Calculated properties

We ran HSE06 on r2SCAN geometries on an O atom (neighbours Ga at 1.88 Å (which has 4 O), Zn at 1.94 Å (4 O), In at 2.09 Å (4 O), Zn at 2.44 Å (5 O); 3.27 Å from the defect) at interstitial H (charge -1; as H on metal; nearest metals In at 1.8 Å, In at 2.0 Å, Ga at 2.7 Å, Zn at 2.7 Å and Zn at 3.0 Å) in amorphous InGaZnO4 (remark: such values missed their lab check; a learned potential made the glass; usually not the lowest form at this charge; includes a lasting rearrangement of the glass) and found that its quadrupole coupling C_Q of ¹⁷O is 4.88 MHz and its field-gradient asymmetry η is 0.14.